Simulation summary

InAl2SbAs2 [Imm2] by r2SCAN meta-GGA → CBM effective mass 0.09 m_e
hcp Nb by DFT (PBE) → mass per unit volume 8.296 g/cm³, mean nearest-neighbor separation 2.863 Å, lattice parameter a 2.863 Å, c-axis length 5.241 Å, average of the 12 shortest interatomic distances from the Nb site 2.980 Å [experiment: Nb (cubic, Im-3m): density = 8.57 g/cm³ (298 K)]
Mo4SSe4Te3 [P3m1], +1% biaxial strain in the (0001) plane by PBE+D3(BJ) → calculated bandgap energy 0.00 eV
Zn2STe [P-4m2], -1.5% biaxial strain in the (110) plane by DFT (PBE) → calculated bandgap energy 0.89 eV [experiment: unstrained ZnS0.5Te0.5 (alloy): band gap = 2.36 eV]
MnIn2O4 [Fd-3m], -1.5% (001) biaxial strain by HSE06 hybrid DFT → calculated Eg (direct) 2.099 eV, largest single-site spin moment (m_max) 4.137 μB
orthorhombic Ag3Sn, uniaxial strain ∥ [001]: +0.8% by DFT (PBE) → maximum first-shell bond length around tin 3.056 Å, average Poisson strain -0.322 %
C11b Cr2Al [I4/mmm] by DFT (PBE) → calculated bandgap energy 0.00 eV
κ-Co3AlC [Pm-3m] by TPSS (remark: doubtful: it includes the strain energy of another functional's geometry) → formation energy per atom -0.22 eV atom⁻¹
Na4NCl [P-6m2] by rev-vdW-DF2 → formation energy per atom -0.34 eV atom⁻¹
ordered Zr0.4Ti0.6N [I4/mmm], +0.75% (001) biaxial strain by DFT (PBEsol) → lattice parameter a 3.115 Å, c-axis length 21.76 Å, mass per unit volume 6.232 g/cm³, mean nearest-neighbor separation 2.134 Å, shortest Zr nearest-neighbour distance 2.202 Å, maximum first-shell bond length around zirconium 2.217 Å
VSe2, nanosheet, constrained to the NbSe2 lattice by DFT (PBE) → total magnetic moment per atom 0.33 μB per atom
ordered TiSi0.625Ge0.375 [C2/m], under biaxial strain of -3% in the (100) plane, other dimensions fixed by RPBE (remark: doubtful: the average over energy may be far from the value at the Fermi level itself, and can even change the other way) → average DOS within approximately ±0.4 eV of the Fermi level 0.532 states/eV per atom
ScHfCo2 [Fm-3m] by LDA (VWN) → total magnetic moment per atom 0.00 μB per atom
Mn6FeNi [Pm-3] by r2SCAN meta-GGA (remark: doubtful) → bulk elastic modulus 303 GPa
In3PAs2 [Imm2] by DFT-LDA (remark: without LO-TO splitting) → highest optical phonon frequency at Γ 315 cm^-1
LiAg2O6 [P321] by DFT (PBEsol) → mass per unit volume 5.689 g/cm³, mean nearest-neighbor separation 1.927 Å, lattice parameter a 5.259 Å, c-axis length 3.883 Å, average O-site bond length (first coordination sphere) 1.957 Å
cubic BaTiO3 [Pm-3m], -1% uniaxial strain along [001] by GLLB-SC → calculated bandgap energy 3.83 eV [experiment: unstrained BaTiO3 (Pm-3m): band gap = 3.41 eV (thermal gap from high-temperature equilibrium conductivity (above 600 C), conductivity minimum vs PO2)]
Al3Ta3N8 [P-6], at 10 GPa by DFT-LDA → ΔV/V -5.755 %
LaNiZn2 [Cmmm], uniaxial strain ∥ [010]: +2.4% by MACE-MPA-0 (machine-learned potential) → ΔE vs. the undeformed cell 1.894 meV per atom, σ (uniaxial, tension positive) 1.237 GPa
LiZnPO4 [Pnma] by DFT (PBE) (remark: doubtful) → directionally averaged hole effective mass (harmonic mean) 2.132 m_e
CoCuIn3 [P3m1] by MACE-MPA-0 (machine-learned potential) (remark: without LO-TO splitting) → highest optical phonon frequency at Γ 192 cm^-1
ScBi2AlO6 [R-3] by DFT (PBEsol) → static dielectric constant 63.0
HgZnSSe [R3m] by DFT-LDA → lowest q = 0 optical phonon frequency ν_opt (minus sign if imaginary) 31.10 cm^-1
Si2GeO6 [C222], -0.8% (001) biaxial strain by DFT (PBE) → ΔE vs. the undeformed cell 0.814 meV per atom, avg. in-plane stress (+ = tension) -0.933 GPa
AlVAs2I2 [Amm2], uniaxial strain ∥ [100]: +3% by DFT-LDA → calculated bandgap energy 0.00 eV
TiGe [F-43m] by PET-MAD-S 1.6 (machine-learned potential) → cell volume per atom 24.5 Å³ per atom
AuAlSe2 [Pmn21], [100] axis strained by +2.4%, remaining dimensions unchanged by DFT-LDA → directionally averaged hole effective mass (harmonic mean) 0.238 m_e
Sc2PBr [P4/mmm] by DFT (PBEsol) → lowest q = 0 optical phonon frequency ν_opt (minus sign if imaginary) 78.01 cm^-1
ordered Sc0.625Al0.375N [R-3m], uniaxial strain ∥ [1-100]: -3% by SevenNet-l3i5+D3(BJ) (machine-learned potential) → cell volume per atom 9.9 Å³ per atom
WMo [Cmmm] by DFT (PBEsol) → formation energy per atom -0.01 eV atom⁻¹
Fe2InSb [P-6m2] by DFT (PBE) (remark: doubtful: it includes the strain energy of another functional's geometry) → formation energy per atom 0.07 eV atom⁻¹
B27 TiSi, [001] axis strained by +3%, remaining dimensions unchanged by r2SCAN meta-GGA → lowest q = 0 optical phonon frequency ν_opt (minus sign if imaginary) 163.7 cm^-1